Computed values

r²SCAN+rVV10 gives h-boron nitride (space group P6_3/mmc) ((0001) in-plane biaxial strain of +0.5%) a length of lattice vector a of 2.514 Å, a lattice constant c of 6.538 Å, a mass density of 2.303 g cm⁻³, an average nearest-neighbour interatomic distance of 1.451 Å, a minimum first-shell coordination distance d_min of B of 1.451 Å and a d_max from B to its first coordination shell of 1.451 Å. When unstrained BN (h-BN, P63/mmc) is measured, the density is 2.27 g/cm³. When unstrained BN (hexagonal (h-BN), P63/mmc) is measured, a = 2.504, c = 6.66 Å.
PBEsol gives ordered Sn0.25Ge0.75S0.25Se0.75 (space group Pmm2) (2 GPa) a length of lattice vector a of 3.903 Å, a lattice parameter b of 5.584 Å, a lattice constant c of 7.937 Å, a mass density of 5.813 g cm⁻³, an average nearest-neighbour interatomic distance of 2.674 Å and a minimum first-shell coordination distance d_min of Se of 2.638 Å.